DFT results

compound & symmetry & system & theory & remark & result \\
\hline
gaseous ZrCl(OEt) & - & name: chloro(ethoxo)zirconium & ωB97M-V without VV10//ωB97X-D3(BJ) & not checked against measurements; a ground state's spin is unsure & orientationally averaged static electronic polarizability 17.8 Å3 \\
Ru (ruthenium) & #225 & Se on Ru's site at the intrinsic stacking fault on (111) & r²SCAN (VASP) & - & ΔV_rel at a site remote from the fault plane 3.5 Å3 \\
gaseous CCl2Br & - & name: bromodichloromethyl radical & ωB97X-D3(BJ) & - & zero-point energy 0.188 eV \\
stack of pseudomorphic Si0.5Ge0.5 on Si(001) & - & int. 2 & DFT (r2SCAN) & the same calculation in HSE06 missed its lab check & valence band offset (VBM of Si0.5Ge0.5 less that of Si) 0.48 eV \\
H-passivated Si(100)-(2×1), each dimer atom bonded to one H & - & reaction Si-H* + ZrCp(NMe2)3 → Si-Zr(C5H5)(NMe2)2* + HNMe2 (ligand exchange on a hydrogen-ended surface), 1.18 nm² surface cell & transition-state theory on r²SCAN+rVV10 & not checked against measurements; a lower path may exist & base-10 logarithm of the rate constant (s⁻¹) at 100 °C, with the adsorbed state as the initial state 5.4; base-10 logarithm of the rate constant (s⁻¹) at 200 °C, with the adsorbed state as the initial state 6.9; base-10 logarithm of the rate constant (s⁻¹) at 300 °C, with the adsorbed state as the initial state 7.8; base-10 logarithm of the rate constant (s⁻¹) at 400 °C, with the adsorbed state as the initial state 8.5 \\
O interstitial in amorphous In-Ga-Zn-O (In:Ga:Zn = 3:2:1) & - & at a site where it rests at charge 0 as a peroxide ion, with O bonded to In at 2.14 Å, In at 2.14 Å, and O bonded to Zn at 1.96 Å, In at 2.24 Å, Zn at 2.30 Å & DD-PBE0 & a learned potential made the glass; not checked against measurements, and a related check on crystals missed; one site in one model & (0/-2) CTL below the CBM 1.43 eV; (0/-2) CTL above the VBM 1.84 eV \\
gaseous Mn(CO)5 & - & name: pentacarbonylmanganese & ωB97X-D3(BJ) & - & zero-point energy 1.160 eV \\
surface reaction NH3(ads) + Cl(ads) → NH2(ads) + HCl(ads) on Si-terminated IrSi(011) (lattice parameters b < a < c) & - & - & optB88-vdW//rev-vdW-DF2 & the same calculation in rev-vdW-DF2 missed its lab check & activation barrier from reactants adsorbed at infinite separation 1.34 eV \\